crystal & symmetry & functional & result & experimental value \\
\hline
tetragonal Ag$_2$CuAuI$_4$ & No. 82 & r2SCAN+rVV10 & computed bandgap energy 1.07 eV & - \\
In2W2O7 & P-1 & r2SCAN with independent particles and HSE06's gap, at long wavelengths & static birefringence Δn (IPA) 0.449; static refractive index in the independent-particle approximation 2.45 & - \\
orthorhombic Sr$_3$SnSe$_2$S$_2$ & No. 42 & HSE06 & computed bandgap energy 1.65 eV & - \\
rhombohedral LaFeO3 & R-3c & r2SCAN+U & net magnetic moment μ 0.00 Bohr magnetons per atom & LaFeO3 (orthorhombic perovskite, Pnma): saturation moment per atom = 0.0088 μB (single crystal, in a saturating field, weak ferromagnetic moment of canted antiferromagnet) \\